Computed values

BiCH3Cl2 in Cm by optB86b-vdW → density 3.63 g/cm³, energy above competing phases 122 meV/atom
LuCo4B4 in P42/n by r²SCAN → density 8.54 g/cm³, states at Fermi level 0.258 per eV per atom
LuSI in Pmmn by r²SCAN → density 5.42 g/cm³, energy above competing phases -25 meV/atom, cohesive energy 4.86 eV/atom; vs measured: LuSI (hexagonal): density = 5.7 g/cm³ (X-ray density)
zinc telluride (ZnTe) in R3m by r²SCAN → density 5.61 g/cm³, energy above competing phases -398 meV/atom, cohesive energy 2.44 eV/atom; vs measured: ZnTe (F-43m): density = 5.72 g/cm³; ZnTe (ZnS type, F-43m): cohesive energy = 109 kcal/mol (atomization enthalpy at 298 K, thermochemical cycle)
tungsten hemiboride (W2B) in I4/m by r²SCAN → density 17.07 g/cm³, energy above competing phases -14 meV/atom; vs measured: W2B (I4/mcm): density = 17.13 g/cm³ (X-ray density)
gallium antimonate (GaSbO4) in P21212 by r²SCAN → density 6.67 g/cm³, energy above competing phases 18 meV/atom, cohesive energy 4.57 eV/atom; vs measured: GaSbO4 (rutile, P42/mnm): density = 6.54 g/cm³
Ca2HgZn2 in I4/mmm by r²SCAN → density 5.47 g/cm³, energy above competing phases 210 meV/atom, cohesive energy 1.74 eV/atom, states at Fermi level 0.59 per eV per atom
CsScSn in P63/mmc by r²SCAN → density 3.64 g/cm³, cohesive energy 2.72 eV/atom, states at Fermi level 0.042 per eV per atom
Nb6MoGe3B8 in P3m1 by r²SCAN → density 7.55 g/cm³, energy above competing phases 37 meV/atom, cohesive energy 6.49 eV/atom, states at Fermi level 0.30 per eV per atom
NaSrHg2 in P4/mmm by r²SCAN → density 7.61 g/cm³, energy above competing phases 40 meV/atom, cohesive energy 1.34 eV/atom, states at Fermi level 0.65 per eV per atom
Li3PH(BH4) in P1 by r²SCAN+rVV10 → density 1.08 g/cm³, energy above competing phases 12 meV/atom, cohesive energy 3.07 eV/atom
Ta4ReC5 in R3m by r²SCAN → density 14.72 g/cm³, energy above competing phases 142 meV/atom, cohesive energy 8.17 eV/atom, states at Fermi level 0.22 per eV per atom
Pb2ScF7 in Immm by r²SCAN → density 7.29 g/cm³, energy above competing phases 92 meV/atom, cohesive energy 4.74 eV/atom
CsRbTe in P4/nmm by r²SCAN+rVV10 → density 3.91 g/cm³, energy above competing phases 32 meV/atom, cohesive energy 2.59 eV/atom
NbPt2 in Immm by r²SCAN → density 16.90 g/cm³, energy above competing phases -47 meV/atom, cohesive energy 6.70 eV/atom, states at Fermi level 0.53 per eV per atom
BiCdSe2Cl in C2/m by r²SCAN+rVV10 → density 6.51 g/cm³, energy above competing phases 15 meV/atom, cohesive energy 2.90 eV/atom